DFT results

formula	case	functional	remark	QCC C_Q for Zn-67 [MHz]
amorphous InGaZnO₄ with a low mass density of 5.24 g cm⁻³	Zn atom (bonded to 4 O at 1.94 to 2.02 Å), pristine, quenched model 2	LAK on r2SCAN geometries	such values missed their lab check; a learned potential made the glass	54.9